{"formula": "CuAu-I ordered InGaAs2", "sg": "P-4m2", "case": "Pd on Ga's site, In and Ga in alternate (001) planes (the real alloy is mostly random), charge -1", "xc": "r2SCAN meta-GGA", "remark": "such values missed their lab check, which had only other elements; one k-point can split like atoms by about 0.3 eV", "initial-state E_B(defective) − E_B(pristine) for In 3d, averaged over 4 atoms 4.0 Å from the defect center [eV]": -0.21, "initial-state E_B(defective) − E_B(pristine) for In 3d, averaged over 4 atoms 4.1 Å from the defect center [eV]": -0.21, "initial-state E_B(defective) − E_B(pristine) for Ga 2p, averaged over 4 atoms 4.3 Å from the defect center [eV]": -0.46}
{"formula": "zinc-blende InP", "sg": "F-43m", "case": "Si_In–v_P pair, charge state 0", "xc": "r2SCAN meta-GGA", "remark": "such values missed their lab check, which had only other elements; one k-point can split like atoms by about 0.3 eV", "initial-state E_B(defective) − E_B(pristine) for In 3d, averaged over 2 atoms 2.8 Å from the defect center [eV]": 0.32, "initial-state chemical shift of the phosphorus 2p binding energy for one atom 3.0 Å from the centre of the defect, referenced to the perfect lattice [eV]": 0.18, "initial-state E_B(defective) − E_B(pristine) for P 2p, averaged over 2 atoms 3.1 Å from the defect center [eV]": 0.20, "initial-state chemical shift of the indium 3d binding energy for one atom 3.4 Å from the centre of the defect, referenced to the perfect lattice [eV]": 0.70, "initial-state E_B(defective) − E_B(pristine) for P 2p, averaged over 2 atoms 4.1 Å from the defect center [eV]": 0.10, "initial-state E_B(defective) − E_B(pristine) for In 3d, averaged over 2 atoms 4.2 Å from the defect center [eV]": 0.08}